At the DFT (r2SCAN) level, Sn2Au in Pnnm (+4.5% isotropic strain within the (010) plane) shows a longest distance from Au to its first shell of neighbours of 2.768 Å and a strain normal to the (010) plane of -6.024 %. According to DFT (r2SCAN), Au3Zn2Al in Cmmm (at 5 GPa) has a longest distance from Au to its first shell of neighbours of 3.212 Å and a change in volume of -3.313 %. At the DFT (r2SCAN) level, AuLaSrSTe2 in Cmcm (+0.8% isotropic strain within the (001) plane) shows a longest distance from Au to its first shell of neighbours of 2.768 Å and a strain normal to the (001) plane of -0.487 %. At the DFT-PBEsol level, BiAu2In in Pm (under an applied pressure of 8 GPa) shows a longest distance from Au to its first shell of neighbours of 3.148 Å and a change in volume of -7.263 %. At the DFT (r2SCAN) level, Au4PtBa in Cmmm (under an applied pressure of 4 GPa) shows a longest distance from Au to its first shell of neighbours of 3.353 Å and a change in volume of -3.467 %. At the DFT (r2SCAN) level, B19 AuTi (+1% isotropic strain within the (001) plane) shows a longest distance from Au to its first shell of neighbours of 2.991 Å and a strain normal to the (001) plane of -0.901 %. According to HSE06+D3, AuC2N3 in Cmcm (-2.4% isotropic strain within the (001) plane) has a longest distance from Au to its first shell of neighbours of 1.956 Å and a strain normal to the (001) plane of 0.442 %. According to r²SCAN+D3(BJ), AgAuBr2Cl2 in P-1 has a longest distance from Au to its first shell of neighbours of 2.459 Å.